Simulation summary

* monoclinic P21/c ZrO$_2$ co-doped with La (3.12%) and Ta (3.12%) on the cation sublattice, fully relaxed, single Zr$_{30}$LaTaO$_{64}$ SQS: LDA (remark: not checked against measurements) energy relative to the polar Pca21 phase -31.0 meV per formula unit
* vacancy-compensated Ni-doped Hf$_{0.5}$Zr$_{0.5}$O$_2$ in the antipolar Pbca structure, 9.38% Ni on cation sites, 4.69% V_O on O sites, fully relaxed, single Zr$_{15}$Hf$_{14}$Ni$_3$O$_{61}$ SQS: HSE06 on r2SCAN+rVV10 geometries (remark: not checked against measurements; an electronic state is unsure) energy relative to the polar Pca21 phase -10.2 meV per formula unit
* P42/nmc-phase Hf$_{0.75}$Zr$_{0.25}$O$_2$ with 1.56% O-site vacancies left uncompensated, fully relaxed, single Hf$_{24}$Zr$_8$O$_{63}$ SQS: LDA (remark: the same calculation in r2SCAN+rVV10 missed its lab check) energy relative to the polar Pca21 phase 51.3 meV per formula unit
* antipolar orthorhombic (Pbca) Hf0.5Zr0.5O2 with Sc on 6.25% of the cation sites and F on 3.12% of the anion sites, stress-free, one quasi-random Hf15Zr15Sc2O62F2 cell: r²SCAN (remark: not checked against measurements) energy relative to the polar Pca21 phase -11.9 meV per formula unit